Simulation summary

With rev-vdW-DF2, we obtain for the reaction Ni(tmeda)Cl* → Ni(tmeda)* + Cl* on Al-terminated Ni2Al3(10-11) (tmeda: tetramethylethylenediamine) a length of the breaking Ni-Cl bond in the transition state of 3.13 Å, a magnitude of the imaginary vibrational wavenumber at the saddle point, slab kept rigid of 62 1/cm, a net Bader charge on the adsorbate in the activated complex of -2.45 e and a ΔZPE‡ (forward) of -0.02 eV.